Calculated properties

GeSe, sheet, +0.5% biaxial strain in its plane | r2SCAN | CBM depth below vacuum: 3.24 eV
MgH₂O₂, sheet | LDA | CBM depth below vacuum: 0.72 eV
CdBr2, sheet, +0.75% biaxial strain in its plane | HSE06 | CBM depth below vacuum: 3.92 eV
WS₂, sheet | r2SCAN | CBM depth below vacuum: 4.03 eV
Ga₂SeS, sheet | PBE+D3(BJ) (remark: doubtful) | CBM depth below vacuum: 3.69 eV
ZrS₂, sheet, uniaxial Δa/a0 = +4%, with a the shortest lattice vector | HSE06 | CBM depth below vacuum: 4.91 eV
MoO3, sheet, -0.8% biaxial strain in its plane | HSE06 | CBM depth below vacuum: 6.54 eV
GaInSe₂, sheet, using the InGaS₂ cell parameters | HSE06@PBE (remark: doubtful) | CBM depth below vacuum: 3.62 eV
GeSb2Te4, sheet | WC (remark: doubtful) | CBM depth below vacuum: 4.65 eV
Hf₃Se₅Te, sheet, +1.6% uniaxial strain along the shortest lattice vector, other dimensions fixed | HSE06@PBE | CBM depth below vacuum: 4.50 eV
SnSe, sheet | PBE | CBM depth below vacuum: 3.47 eV
BiSbS₃, sheet | LDA (remark: doubtful) | CBM depth below vacuum: 5.49 eV